Computed values

GGA-PBEsol predicts that GaB12C2 [No. 166] (-1.2% uniaxial strain along [0001]) has a unit cell dimension a of 5.634 angstrom, a unit-cell parameter c of 12.62 angstrom, a ρ of 3.208 g/cc, an average distance from each atom to its closest neighbor of 1.679 angstrom, a d_min(B–first shell) of 1.588 angstrom and a longest B–X distance (X = first-shell neighbor) of 1.876 angstrom.
GGA-PBEsol gives Li4MgZnSiGeO8 [No. 6] (at 6 GPa) a unit cell dimension a of 4.854 angstrom, a b of 6.117 angstrom, a unit-cell parameter c of 5.308 angstrom, a ρ of 3.647 g/cc, an average distance from each atom to its closest neighbor of 1.773 angstrom and a d_min(Ge–first shell) of 1.748 angstrom.
SevenNet-l3i5+D3(BJ) (machine-learned potential) predicts that Ba2GaTaO6 [No. 225] has a ΔHf of -2.81 eV per atom.
AM05 gives Cu4SbAs [P4mm] (+2% uniaxial strain along [100], other dimensions held) a DOS near EF (about ±0.2 eV) of 0.314 states/eV per atom.